First-principles data

DFT-LDA gives the ordered Rb0.8K0.2H (11-20) surface in R-3m (8.3 Å film) an ionization potential (IP) of 3.44 eV.

hybrid DFT (HSE06) predicts that the TiPdNiSn (110) surface in F-43m (6.6 Å film) has a WF of 4.44 eV.

DFT (r2SCAN) predicts that the point defect Ir(Ni) in β1-Ni3Si (1 in 24) has a substitution energy E_sub of 0.38 eV.

DFT (r2SCAN) gives the neutral point defect V(Na) (site 1 of 4) in Na4TiO4 in P-1 (36-atom cell) a cell spin magnetic moment of 1 μB and a largest local magnetic moment (spin contribution) of 0.279 μB.